Task: estimate the hybrid DFT (HSE06) result for a N vacancy next to Ga-site Mn (V_N–Mn_Ga) in GaN (charge -1, spin 2, about C1 symmetry, nucleus: Ga with 3 N at 1.96 to 2.00 Å, 2.82 Å from the atom with the most spin) (remark: may be spin-contaminated; the isotropic part lacks core polarization).
Answer: smallest-magnitude principal value of the ⁶⁹Ga hyperfine tensor -88.8 MHz, ⁶⁹Ga principal hyperfine coupling constant (second largest in magnitude) -91.8 MHz and ⁶⁹Ga principal hyperfine coupling constant (largest in magnitude) -100 MHz

Q: What does hybrid DFT (HSE06) give for Ir at an interstitial site (Ir_i) in GaAs (charge +2, spin 1/2, about Cs symmetry, nucleus: Ga with 1 Ir at 2.43 Å, 3 As at 2.66 to 2.74 Å and 3 Ga at 2.67 to 2.70 Å, part of the defect, 2.43 Å from the atom with the most spin) (remark: the isotropic part lacks core polarization)?
A: The smallest-magnitude principal value of the ⁶⁹Ga hyperfine tensor is -47.8 MHz, the ⁶⁹Ga principal hyperfine coupling constant (second largest in magnitude) is -53.4 MHz and the ⁶⁹Ga principal hyperfine coupling constant (largest in magnitude) is -53.4 MHz.

Task: estimate the hybrid DFT (HSE06) result for Li at an interstitial site next to Ga-site Zn (Li_i–Zn_Ga) in monoclinic Ga2O3 (charge +2, spin 1, on the Ga site with 4 O at a mean 1.84 Å, about Cs symmetry, nucleus: Ga with 4 O at 1.83 to 1.86 Å, 3.25 Å from the atom with the most spin) (remark: the isotropic part lacks core polarization).
Answer: smallest-magnitude principal value of the ⁶⁹Ga hyperfine tensor -21.7 MHz, ⁶⁹Ga principal hyperfine coupling constant (second largest in magnitude) -22.9 MHz and ⁶⁹Ga principal hyperfine coupling constant (largest in magnitude) -23.1 MHz